HfO2(-111) (monoclinic, clean surface), surface O atom (bonded to 4 Hf; 2.2 Å below the surface's top heavy atom; one of 6 alike) by r2SCAN on r2SCAN+rVV10 geometries → Bader charge of O (ground state) -1.36 e, Bader charge of O (with the core hole, counting its charge) -0.83 e, range of the initial-state O 1s shifts over the like atoms (highest less lowest) 0.34 eV
amorphous InGaZnO4 surface with OH at an areal density of 6.9 nm⁻², O atom (bonded to C, and to Ga of the surface) of intact adsorbed CO2, coverage 0.86 × 10¹⁴ cm⁻² by r2SCAN on r2SCAN+rVV10 geometries (remark: one small patch, and a learned potential made the glass; the surface is metastable, as it has a lower form; at best metastable, as a reacted form is lower; a bond of the surface opens) → Bader charge of O (ground state) -1.23 e, Bader charge of O (with the core hole, counting its charge) -0.70 e, adsorbate's gain of Bader electrons with the core hole (which overstates the charge transfer) 0.36
amorphous SiO2 surface with OH at an areal density of 4.1 nm⁻², O atom (in a molecule with no bond to the surface; bonded to C; accepting 2 H bonds from O) of intact adsorbed butanal, coverage 0.69 × 10¹⁴ cm⁻² by r2SCAN on r2SCAN+rVV10 geometries (remark: one small patch, and a learned potential made the glass; the surface is metastable, as it has a lower form; at best metastable, as a reacted form is lower) → Bader charge of O (ground state) -1.19 e, Bader charge of O (with the core hole, counting its charge) -0.69 e, adsorbate's gain of Bader electrons with the core hole (which overstates the charge transfer) 0.10
hydroxylated α-Al2O3(0001), with 15.3 bridging OH per nm², surface O atom (bonded to 2 Al, and to Hf of the adsorbate; level with the adsorbate-free surface's top heavy atom; one of 3 alike) beside the adsorbed product of the step O-H* + (O)2Hf(NEtMe)2* → (O)3Hf(NEtMe)* + HNEtMe (earlier: Hf(NEtMe)4 binds at O-H and loses NEtMe as HNEtMe, then the grafted group loses NEtMe as HNEtMe to another O-H), coverage 0.73 per nm² by r2SCAN on r2SCAN+rVV10 geometries (remark: the product may have lower forms) → Bader charge of O (ground state) -1.46 e, Bader charge of O (with the core hole, counting its charge) -0.85 e, range of the initial-state O 1s shifts over the like atoms (highest less lowest) 0.23 eV